B6CLi in Amm2, no. 38, Mg on the Li site (Mg_Li), 1 in 8
functional: r2SCAN
calculated widest gap in the density of states around EF: 1.275 eV
calculated electronic gap between occupied and empty levels: 0.000 eV

RbBr2Cl in P-1
functional: HSE06
calculated widest gap in the density of states around EF: 3.499 eV
calculated electronic gap between occupied and empty levels: 3.499 eV

Mg2O4Si in Cmc21, no. 36
functional: DD-RSH-CAM
calculated widest gap in the density of states around EF: 8.988 eV
calculated electronic gap between occupied and empty levels: 8.988 eV
experiment: Mg2O4Si (forsterite, Pnma): band gap 8.8 eV (298 K, approximate value)

Sr2ZnO2I2 in C2/m, S substituting for I, 1 in 12
functional: r2SCANh
calculated widest gap in the density of states around EF: 3.212 eV
calculated electronic gap between occupied and empty levels: 1.217 eV
cell spin magnetic moment: 1 μ_B
maximum site-projected spin moment: 0.584 μ_B